Relaxed structures from a DFT study of B on C's site next to B on Si's site in SiC (P63mc); 4H polytype

They can include metastable forms, forms that only their symmetry keeps from distorting, and reference structures, such as a clean host or a free molecule. Many lattices were held, and may come from another functional. Learned potentials proposed many of the starting structures, and made any amorphous part.

A supercell with the defect (2 B, 47 C and 47 Si atoms, charge -1, net moment 1 μB), relaxed in r2SCAN:
96
Lattice="9.2337 5.3311 0 -9.2337 5.3311 0 0 5.3311 10.0772" pbc="T T T"
Si -0.003 0.008 0.001
Si -4.614 2.669 0.003
Si 1.536 2.669 0.004
Si -6.15 5.33 0.006
Si -3.052 5.319 0.032
Si -0.026 5.318 0.031
Si 3.072 5.33 0.006
Si 6.159 5.34 0.001
Si -4.61 7.995 0.002
Si 1.532 7.994 0.002
B -1.537 2.724 1.913
C 1.578 2.661 1.893
C -6.134 5.323 1.896
C -2.975 5.285 1.937
C -0.104 5.283 1.937
C 3.055 5.323 1.896
C 6.145 5.327 1.891
C -4.598 7.982 1.891
C -1.54 8.002 1.888
C 1.52 7.981 1.891
C 4.577 7.993 1.892
C 0.012 10.655 1.891
Si 0.033 1.794 2.54
Si -4.573 4.433 2.526
Si 1.496 4.432 2.526
Si 4.61 4.435 2.521
Si -6.138 7.104 2.52
Si -3.057 7.09 2.52
Si -0.021 7.09 2.521
Si 3.061 7.103 2.52
Si 6.123 7.129 2.541
Si -1.538 9.786 2.519
Si 1.546 9.765 2.521
B -1.541 4.662 2.597
C -1.539 4.471 4.296
C 1.539 4.436 4.421
C -6.149 7.104 4.417
C -3.076 7.112 4.413
C -0.001 7.112 4.413
C 3.073 7.104 4.416
C 6.133 7.102 4.438
C -4.619 9.771 4.416
C -1.538 9.78 4.415
C 1.543 9.77 4.416
C 4.618 9.767 4.421
C 0.025 12.432 4.438
Si -3.063 5.325 5.01
Si -0.014 5.325 5.01
Si 3.075 5.328 5.039
Si -7.689 7.992 5.05
Si -4.614 7.995 5.037
Si -1.539 8.001 5.036
Si 1.537 7.995 5.036
Si 4.611 7.992 5.05
Si 7.696 8.02 4.974
Si -3.082 10.668 5.04
Si 0.005 10.668 5.041
Si 3.081 10.66 5.039
C -0.003 5.331 6.91
C -4.619 7.997 6.923
C -1.54 8.002 6.922
C 1.54 7.996 6.922
C 4.612 7.997 6.938
C -6.154 10.663 6.931
C -3.078 10.665 6.924
C -0.001 10.665 6.924
C 3.074 10.663 6.931
C 6.158 10.662 6.91
C -1.54 13.342 6.896
C 1.542 13.328 6.938
Si -1.54 6.221 7.548
Si 6.158 8.89 7.549
Si -1.54 11.562 7.546
Si -0.005 14.221 7.549
Si 1.535 6.22 7.553
Si -6.156 8.886 7.564
Si -3.083 8.893 7.552
Si 0.003 8.893 7.552
Si 3.076 8.886 7.564
Si -4.612 11.55 7.569
Si 1.532 11.55 7.569
Si 4.618 11.551 7.553
C -1.54 6.221 9.438
C -3.092 8.897 9.426
C 0.013 8.897 9.426
C 6.157 8.891 9.448
C -1.54 11.559 9.445
C -0.003 14.222 9.448
C 1.54 6.221 9.452
C -6.16 8.885 9.457
C 3.08 8.885 9.457
C -4.605 11.546 9.471
C 1.525 11.546 9.471
C 4.613 11.553 9.452
Si -1.539 8.024 10.059
Si -1.539 13.331 10.074

A supercell with the defect (2 B, 47 C and 47 Si atoms, charge -1, net moment 1 μB), relaxed in HSE06:
96
Lattice="9.2337 5.3311 0 -9.2337 5.3311 0 0 5.3311 10.0772" pbc="T T T"
Si -0.004 0.009 0.001
Si -4.614 2.669 0.003
Si 1.536 2.669 0.003
Si -6.15 5.33 0.005
Si -3.051 5.319 0.032
Si -0.026 5.318 0.032
Si 3.072 5.33 0.006
Si 6.159 5.341 0.001
Si -4.61 7.995 0.001
Si 1.532 7.995 0.001
B -1.536 2.732 1.916
C 1.579 2.661 1.893
C -6.133 5.323 1.896
C -2.971 5.283 1.939
C -0.108 5.28 1.938
C 3.055 5.322 1.896
C 6.144 5.328 1.892
C -4.597 7.982 1.892
C -1.54 8.003 1.888
C 1.519 7.981 1.892
C 4.576 7.993 1.893
C 0.012 10.656 1.892
Si 0.035 1.794 2.54
Si -4.572 4.433 2.526
Si 1.495 4.432 2.527
Si 4.61 4.435 2.521
Si -6.137 7.103 2.52
Si -3.057 7.089 2.52
Si -0.022 7.089 2.521
Si 3.06 7.103 2.52
Si 6.122 7.129 2.542
Si -1.538 9.786 2.519
Si 1.546 9.765 2.521
B -1.541 4.665 2.599
C -1.539 4.471 4.292
C 1.539 4.435 4.422
C -6.149 7.104 4.417
C -3.076 7.112 4.413
C -0.001 7.112 4.413
C 3.073 7.103 4.417
C 6.133 7.102 4.439
C -4.619 9.77 4.416
C -1.538 9.779 4.415
C 1.543 9.77 4.416
C 4.618 9.767 4.422
C 0.025 12.431 4.438
Si -3.063 5.324 5.009
Si -0.015 5.324 5.009
Si 3.075 5.328 5.039
Si -7.689 7.992 5.05
Si -4.614 7.994 5.036
Si -1.539 8.001 5.036
Si 1.537 7.994 5.036
Si 7.696 8.02 4.972
Si -3.082 10.667 5.04
Si 0.005 10.667 5.04
Si 3.081 10.659 5.039
Si 4.611 7.992 5.05
C -0.004 5.331 6.91
C -4.619 7.996 6.923
C -1.54 8.001 6.923
C 1.54 7.996 6.922
C 4.612 7.997 6.939
C -6.154 10.663 6.932
C -3.078 10.665 6.924
C -0.001 10.665 6.924
C 3.074 10.663 6.932
C 6.158 10.662 6.91
C -1.54 13.343 6.895
C 1.542 13.328 6.939
Si -1.54 6.221 7.548
Si 6.158 8.89 7.549
Si -1.54 11.562 7.545
Si -0.005 14.221 7.549
Si 1.535 6.22 7.553
Si -6.156 8.886 7.564
Si -3.083 8.893 7.552
Si 0.003 8.893 7.551
Si 3.075 8.886 7.564
Si -4.612 11.55 7.57
Si 1.531 11.55 7.57
Si 4.618 11.551 7.553
C -1.54 6.222 9.438
C -3.092 8.897 9.426
C 0.013 8.897 9.426
C 6.157 8.892 9.448
C -1.54 11.559 9.445
C -0.003 14.223 9.448
C 1.541 6.221 9.452
C -6.16 8.885 9.457
C 3.08 8.885 9.457
C -4.604 11.546 9.471
C 1.525 11.546 9.472
C 4.613 11.553 9.452
Si -1.538 8.025 10.058
Si -1.539 13.332 10.074

A supercell with the defect (2 B, 47 C and 47 Si atoms, charge -1, net moment 1 μB), relaxed in PBEsol:
96
Lattice="9.2337 5.3311 0 -9.2337 5.3311 0 0 5.3311 10.0772" pbc="T T T"
Si -0.004 0.01 0.001
Si -4.613 2.67 0.003
Si 1.535 2.669 0.003
Si -6.15 5.33 0.005
Si -3.052 5.318 0.034
Si -0.026 5.317 0.033
Si 3.072 5.33 0.006
Si 6.16 5.342 0.001
Si -4.61 7.995 0.001
Si 1.532 7.995 0.001
C 1.579 2.66 1.892
B -1.533 2.784 1.934
C -6.134 5.322 1.896
C -2.967 5.278 1.94
C -0.113 5.271 1.939
C 3.055 5.322 1.897
C 6.148 5.334 1.892
C -4.595 7.983 1.891
C -1.54 8.001 1.887
C 1.518 7.98 1.891
C 4.578 7.993 1.892
C 0.01 10.659 1.891
Si 0.024 1.802 2.537
Si -4.572 4.435 2.525
Si 1.494 4.432 2.525
Si 4.611 4.439 2.522
Si -6.138 7.105 2.52
Si -3.057 7.087 2.52
Si -0.024 7.085 2.52
Si 3.061 7.103 2.52
Si 6.134 7.142 2.539
Si -1.538 9.787 2.519
Si 1.544 9.767 2.521
B -1.545 4.636 2.592
C -1.54 4.47 4.286
C 1.54 4.435 4.421
C -6.149 7.103 4.416
C -3.075 7.11 4.412
C -0.001 7.109 4.412
C 3.074 7.103 4.415
C 6.134 7.102 4.437
C -4.618 9.77 4.415
C -1.538 9.778 4.414
C 1.542 9.77 4.415
C 4.617 9.766 4.421
C 0.024 12.431 4.437
Si -3.061 5.321 5.01
Si -0.016 5.321 5.008
Si 3.075 5.328 5.039
Si -7.689 7.991 5.05
Si -4.614 7.993 5.036
Si -1.539 7.999 5.036
Si 1.538 7.993 5.036
Si 7.696 8.021 4.974
Si -3.081 10.667 5.04
Si 0.005 10.666 5.04
Si 3.081 10.659 5.039
Si 4.612 7.991 5.05
C -0.004 5.33 6.909
C -4.619 7.996 6.922
C -1.54 8.001 6.922
C 1.54 7.995 6.922
C 4.612 7.996 6.939
C -6.153 10.662 6.931
C -3.078 10.664 6.923
C -0.002 10.664 6.924
C 3.073 10.662 6.932
C 6.158 10.662 6.91
C -1.54 13.342 6.895
C 1.542 13.327 6.939
Si -1.54 6.222 7.549
Si 6.158 8.89 7.549
Si -1.54 11.562 7.545
Si -0.006 14.221 7.549
Si 1.535 6.219 7.552
Si -6.156 8.886 7.564
Si -3.083 8.892 7.552
Si 0.003 8.892 7.552
Si 3.075 8.886 7.564
Si -4.612 11.549 7.57
Si 1.53 11.549 7.57
Si 4.618 11.55 7.553
C -1.54 6.224 9.441
C -3.091 8.896 9.427
C 0.013 8.895 9.426
C 6.157 8.893 9.448
C -1.54 11.558 9.445
C -0.003 14.223 9.448
C 1.541 6.221 9.451
C -6.159 8.885 9.457
C 3.08 8.885 9.457
C -4.604 11.545 9.472
C 1.524 11.545 9.472
C 4.613 11.553 9.452
Si -1.538 8.026 10.072
Si -1.539 13.331 10.073

A supercell with the defect (2 B, 47 C and 47 Si atoms, charge -1, net moment 1 μB), relaxed in RPBE:
96
Lattice="9.2337 5.3311 0 -9.2337 5.3311 0 0 5.3311 10.0772" pbc="T T T"
Si -0.004 0.01 0.001
Si -4.613 2.67 0.003
Si 1.535 2.669 0.003
Si -6.15 5.33 0.005
Si -3.052 5.318 0.034
Si -0.026 5.317 0.032
Si 3.072 5.33 0.005
Si 6.16 5.342 0.001
Si -4.61 7.995 0.001
Si 1.532 7.995 0.001
C 1.578 2.66 1.893
B -1.534 2.775 1.932
C -6.134 5.323 1.896
C -2.969 5.278 1.939
C -0.111 5.272 1.938
C 3.055 5.322 1.896
C 6.148 5.334 1.892
C -4.595 7.983 1.891
C -1.54 8.001 1.888
C 1.518 7.98 1.892
C 4.578 7.993 1.892
C 0.01 10.659 1.891
Si 0.024 1.802 2.537
Si -4.572 4.435 2.525
Si 1.495 4.432 2.525
Si 4.611 4.439 2.522
Si -6.138 7.104 2.52
Si -3.057 7.086 2.52
Si -0.023 7.085 2.52
Si 3.061 7.103 2.52
Si 6.133 7.141 2.54
Si -1.538 9.787 2.519
Si 1.544 9.767 2.521
B -1.545 4.636 2.592
C -1.54 4.469 4.288
C 1.54 4.435 4.421
C -6.149 7.103 4.416
C -3.075 7.11 4.412
C -0.001 7.11 4.412
C 3.074 7.103 4.416
C 6.134 7.102 4.437
C -4.618 9.77 4.415
C -1.538 9.778 4.414
C 1.542 9.77 4.415
C 4.617 9.766 4.421
C 0.024 12.431 4.437
Si -3.062 5.321 5.01
Si -0.016 5.321 5.009
Si 3.075 5.328 5.039
Si -7.689 7.991 5.049
Si -4.614 7.993 5.036
Si -1.539 7.999 5.035
Si 1.538 7.993 5.035
Si 4.612 7.992 5.05
Si 7.696 8.021 4.974
Si -3.081 10.667 5.04
Si 0.005 10.666 5.04
Si 3.081 10.659 5.039
C -0.004 5.33 6.909
C -4.619 7.996 6.923
C -1.54 8.001 6.922
C 1.54 7.995 6.922
C 4.612 7.997 6.939
C -6.153 10.662 6.932
C -3.078 10.665 6.924
C -0.002 10.664 6.924
C 3.074 10.663 6.932
C 6.158 10.662 6.91
C -1.54 13.342 6.895
C 1.542 13.327 6.939
Si -1.54 6.222 7.549
Si 6.159 8.89 7.549
Si -1.54 11.562 7.546
Si -0.006 14.221 7.549
Si 1.535 6.219 7.553
Si -6.156 8.886 7.564
Si -3.083 8.892 7.552
Si 0.003 8.892 7.552
Si 3.075 8.886 7.564
Si -4.612 11.55 7.57
Si 1.531 11.549 7.57
Si 4.618 11.55 7.553
C -1.54 6.225 9.441
C -3.091 8.896 9.427
C 0.013 8.896 9.427
C 6.157 8.893 9.448
C -1.54 11.558 9.445
C -0.003 14.223 9.448
C 1.541 6.221 9.451
C -6.159 8.885 9.457
C 3.08 8.885 9.457
C -4.604 11.545 9.471
C 1.524 11.545 9.471
C 4.613 11.553 9.452
Si -1.538 8.026 10.072
Si -1.539 13.331 10.073
